Calculated properties

Q: What does DFT-PBEsol give for Ga5P3Sb2 in #44?
A: The formation energy is -0.25 eV per atom.

Q: What does DFT-r2SCAN give for Nb4SnC2P in #187?
A: The resistivity from phonons at 300 K (in the basal plane) is 21.36 μΩ cm, the resistivity from phonons at 300 K (along c) is 55.59 μΩ cm, the electron-phonon coupling constant λ is 0.554 and the electrons' mean free path at 300 K is 4.968 nm.